r²SCAN gives Bi substituting for Pt in L12 PtNi3 (space group Pm-3m) (1 in 8) a N(E) within ~0.4 eV of E_F of 1.041 states/eV per atom, a spin polarization ratio near the Fermi energy of -69.28 % and a largest single-site spin moment (m_max) of 0.879 μ_B. r²SCAN predicts that Ca3ScAu4 (space group P4/mmm, No. 123) has a N(E) within ~0.4 eV of E_F of 0.571 states/eV per atom. TM gives Ti8AlC4 (space group C2/m) a N(E) within ~0.4 eV of E_F of 0.596 states/eV per atom. r²SCAN predicts that Pd substituting for Pt (4-fold site) in Ca2Pt3AlSi4 (space group C222) (1 in 9) has a N(E) within ~0.4 eV of E_F of 0.327 states/eV per atom. GGA-PBEsol predicts that CuCrO4 (space group Cmcm) has a N(E) within ~0.4 eV of E_F of 0.431 states/eV per atom, a spin polarization ratio near the Fermi energy of -46.12 % and a largest single-site spin moment (m_max) of 0.557 μ_B. DFT-LDA gives Cd incorporated on the Al sublattice (Cd_Al) (14-fold site) in LaCu4Al8 (space group C2/m, No. 12) (1 in 16) a N(E) within ~0.4 eV of E_F of 0.285 states/eV per atom. GGA-PBEsol gives a neutral Al-on-Nb antisite in TiAlNb2C4 (space group P-1) (32-atom cell) a N(E) within ~0.4 eV of E_F of 0.211 states/eV per atom. HSE predicts that Mo incorporated on the Ti sublattice (Mo_Ti) (8-fold site) in Ti5CuSb3 (space group P63/mcm, No. 193) (1 in 20) has a N(E) within ~0.4 eV of E_F of 0.457 states/eV per atom. mBEEF gives Ta5NbC3 (space group P3m1, No. 156) a N(E) within ~0.4 eV of E_F of 0.278 states/eV per atom. DFT-LDA predicts that Fe6Ga4Si3Ge5 (space group Amm2, No. 38) has a N(E) within ~0.4 eV of E_F of 0.443 states/eV per atom. TASK gives Ba2La4As3N2 (space group I4/mmm, No. 139) a N(E) within ~0.4 eV of E_F of 0.223 states/eV per atom. r²SCAN predicts that Mn2FeSn (space group Cmcm, No. 63) has a N(E) within ~0.4 eV of E_F of 0.775 states/eV per atom, a spin polarization ratio near the Fermi energy of -16.70 % and a largest single-site spin moment (m_max) of 2.937 μ_B. PBEsol+D3(BJ) gives Ge (space group C2/m, No. 12) a N(E) within ~0.4 eV of E_F of 0.463 states/eV per atom. HSE12s gives a neutral Se-on-Sb antisite defect (Se_Sb) in In3SbSe2 (space group I4/mmm, No. 139) (30-atom cell) a N(E) within ~0.4 eV of E_F of 0.278 states/eV per atom. r²SCAN+rVV10 gives FeRhNi2 (space group I4/mmm, No. 139) a N(E) within ~0.4 eV of E_F of 0.587 states/eV per atom, a spin polarization ratio near the Fermi energy of -41.11 % and a largest single-site spin moment (m_max) of 3.242 μ_B. WC gives cubic SrRuO3 (space group Pm-3m) a N(E) within ~0.4 eV of E_F of 0.604 states/eV per atom, a spin polarization ratio near the Fermi energy of 3.39 % and a largest single-site spin moment (m_max) of 1.008 μ_B. Experimentally, SrRuO3 (perovskite, Pnma) has an ordered moment of 1.4 μB (for Ru, neutron diffraction). r²SCAN+rVV10 gives Sn incorporated on the Bi sublattice (Sn_Bi) in MgCu4Bi (space group F-43m, No. 216) (25% Sn) a N(E) within ~0.4 eV of E_F of 0.284 states/eV per atom. GGA-PBEsol gives Ir13AuRh2 (space group C2, No. 5) (far pair) a N(E) within ~0.4 eV of E_F of 0.981 states/eV per atom. WC predicts that Sn incorporated on the Sb sublattice (Sn_Sb) in Sr2Pd4P3Sb (space group P-4m2, No. 115) (1 in 4) has a N(E) within ~0.4 eV of E_F of 0.502 states/eV per atom. GGA-PBEsol predicts that Nb4Ru5Co (space group C2/m, No. 12) has a N(E) within ~0.4 eV of E_F of 0.683 states/eV per atom. GGA-PBEsol predicts that In2TaNbN4 (space group P-6m2) has a N(E) within ~0.4 eV of E_F of 0.109 states/eV per atom. r²SCAN predicts that Cd incorporated on the W sublattice (Cd_W) (6-fold site) in W5Si3 (space group C2/c, No. 15) (1 in 20) has a N(E) within ~0.4 eV of E_F of 0.530 states/eV per atom. r²SCAN+SOC predicts that Y3NiGa3Sn2 (space group P31m) has a N(E) within ~0.4 eV of E_F of 0.441 states/eV per atom. r²SCAN+rVV10 gives TaRhCu2Ni2 (space group Imm2) a N(E) within ~0.4 eV of E_F of 0.689 states/eV per atom and an enthalpy of mixing ΔH_mix from the F-43m end members TaRhNi4 and TaRhCu4 of 13.91 meV/atom.